| Compound | Space group | Case | Functional | Result |
|---|---|---|---|---|
| trigonal Ba<sub>3</sub>ZrSn<sub>2</sub>O<sub>9</sub>(01-11) slab | P-3m1 | top layer Ba<sub>3</sub>O<sub>3</sub>, then ZrSn<sub>2</sub>O<sub>6</sub>, from the bulk band edges | DFT (r2SCAN) | electron affinity 0.53 eV |
| monoclinic Ba<sub>2</sub>MnO<sub>3</sub>(001) slab | C2/c | top layer O, then Ba | r2SCAN+U | surface energy 0.77 J/m2 |